Calculated properties

When CIn2OZr4 in P-3m1, No. 164 is calculated with r²SCAN, the Vzz at the In nucleus is -24.3 ×10²¹ V/m², the asymmetry parameter η of the In EFG tensor is 0.00, the magnitude of the In quadrupole coupling constant is 453 MHz, the highest In NQR frequency is 75.5 MHz, the Vzz at the C nucleus is 0.24 ×10²¹ V/m² and the asymmetry parameter η of the C EFG tensor is 0.00.

We ran r²SCAN on BaZn2Si2O7 in Cmcm and found that its Vzz at the Ba nucleus is 15.4 ×10²¹ V/m², its asymmetry parameter η of the Ba EFG tensor is 0.27, its magnitude of the Ba quadrupole coupling constant is 87.7 MHz, its highest Ba NQR frequency is 44.4 MHz, its Vzz at the Zn nucleus is 1.17 ×10²¹ V/m² and its asymmetry parameter η of the Zn EFG tensor is 0.84.

We ran r²SCAN on La2Cu3AgGe4 in P-4m2 and found that its Vzz at the La nucleus is 3.83 ×10²¹ V/m², its asymmetry parameter η of the La EFG tensor is 0.04, its magnitude of the La quadrupole coupling constant is 19.1 MHz, its highest La NQR frequency is 4.09 MHz, its Vzz at the Ag nucleus is -1.73 ×10²¹ V/m² and its asymmetry parameter η of the Ag EFG tensor is 0.00.

We ran r²SCAN on CrMo3V4 in P4/mmm, No. 123 and found that its Vzz at the Cr nucleus is -1.21 ×10²¹ V/m², its asymmetry parameter η of the Cr EFG tensor is 0.00, its magnitude of the Cr quadrupole coupling constant is 4.39 MHz and its highest Cr NQR frequency is 2.19 MHz.

We ran r²SCAN+U on GaMnO5Y in Pbam, No. 55 and found that its Vzz at the Ga nucleus is 6.24 ×10²¹ V/m², its asymmetry parameter η of the Ga EFG tensor is 0.07, its magnitude of the Ga quadrupole coupling constant is 25.8 MHz and its highest Ga NQR frequency is 12.9 MHz.

We ran r²SCAN+rVV10 on MnSe3Sn2 in Pnma, No. 62 and found that its Vzz at the Mn nucleus is 1.09 ×10²¹ V/m², its asymmetry parameter η of the Mn EFG tensor is 0.81, its magnitude of the Mn quadrupole coupling constant is 8.66 MHz and its highest Mn NQR frequency is 2.36 MHz.

When Sr5In2As in I4/mcm is calculated with r²SCAN, the Vzz at the In nucleus is -13.2 ×10²¹ V/m², the asymmetry parameter η of the In EFG tensor is 0.55, the magnitude of the In quadrupole coupling constant is 247 MHz, the highest In NQR frequency is 40.2 MHz, the Vzz at the As nucleus is 2.53 ×10²¹ V/m² and the asymmetry parameter η of the As EFG tensor is 0.00.

When N2SSc3 in P-3m1, No. 164 is calculated with r²SCAN, the Vzz at the N nucleus is 0.17 ×10²¹ V/m², the asymmetry parameter η of the N EFG tensor is 0.00, the magnitude of the N quadrupole coupling constant is 0.085 MHz, the highest N NQR frequency is 0.064 MHz, the Vzz at the S nucleus is 3.10 ×10²¹ V/m² and the asymmetry parameter η of the S EFG tensor is 0.00.

When Na4NpO4(OH)3·2H2O in P-1, No. 2 is calculated with r²SCAN, the Vzz at the Np nucleus is -68.9 ×10²¹ V/m² and the asymmetry parameter η of the Np EFG tensor is 0.47.

When Au8LaZn4 in I4/mmm, No. 139 is calculated with r²SCAN, the Vzz at the La nucleus is 2.51 ×10²¹ V/m², the asymmetry parameter η of the La EFG tensor is 0.00, the magnitude of the La quadrupole coupling constant is 12.5 MHz, the highest La NQR frequency is 2.68 MHz, the Vzz at the Zn nucleus is 2.21 ×10²¹ V/m² and the asymmetry parameter η of the Zn EFG tensor is 0.91.

When (C2H10N2)(C4H2O4) in P-1, No. 2 is calculated with r²SCAN+rVV10, the Vzz at the N nucleus is 3.14 ×10²¹ V/m², the asymmetry parameter η of the N EFG tensor is 0.40, the magnitude of the N quadrupole coupling constant is 1.55 MHz and the highest N NQR frequency is 1.32 MHz.

When CaAgGa in Pnma is calculated with r²SCAN, the Vzz at the Ga nucleus is 5.54 ×10²¹ V/m², the asymmetry parameter η of the Ga EFG tensor is 0.07, the magnitude of the Ga quadrupole coupling constant is 22.9 MHz and the highest Ga NQR frequency is 11.5 MHz.